crystal & symmetry & case & method & result \\
\hline
(111)-oriented HgPt₃ surface & Pm-3m & 4.6 Å thin film & PBEsol & surface energy 1.36 J m-2 \\
RhSi & - & (010) film, about 9 Å thick, with Ni for the outermost Rh & LDA & electronic DOS in a window of about ±0.2 eV centered on the Fermi energy 0.334 states/eV per atom \\